crystal; symmetry; functional; result
triclinic BaAg2SiSeS3; P1, no. 1; DFT-HSE06; calculated energy gap 1.79 eV
Sr2ZnSn3; Cm; DFT-r2SCAN; "real dielectric function ε_1(633 nm) 8.9; ε″(633 nm) 18"
orthorhombic Na2W2O7 (sodium ditungstate); Cmc21, no. 36; DFT-r2SCAN; "n-type DOS effective mass 2.1 mₑ; effective conduction band density of states (300 K) 7.9e+19 cm⁻³; energy separation between the two lowest conduction bands 0.03 eV; hole effective mass 3.3 mₑ; hole DOS mass m_dh 8.9 mₑ; N_v at 300 K 6.7e+20 cm⁻³"
tetragonal CaYPd2; P4/mmm, no. 123; DFT-r2SCAN; bulk modulus 69 GPa
tetragonal Ti3P; I-4, no. 82; DFT-r2SCAN; "small-sphere absorption in water over the 400–700 nm range 16 μm²/μm³; small-sphere absorption in water over the 700–1350 nm range 4.4 μm²/μm³"
tetragonal BaRhZn2Ga; P4/mmm, no. 123; DFT-r2SCAN; cell volume per atom 22.8 Å3/atom
hexagonal FeCo6Zn; P-6m2, no. 187; DFT-r2SCAN; cell volume per atom 11.1 Å3/atom
monoclinic CuSc6Se3S2; C2/m, no. 12; DFT-r2SCAN; "ε″ (interband, 3 eV) 5.1; ε″ (interband, 5 eV) 8.1"